HSE06 predicts that a Sb dopant on an As site (Sb_As) in cubic boron arsenide [F-43m] (neutral) has a Sb–B interatomic distance (4 closest B neighbours) of 2.19 Å and a force constant k of the Sb–B stretch (4 nearest B atoms) of 10.6 eV/Å².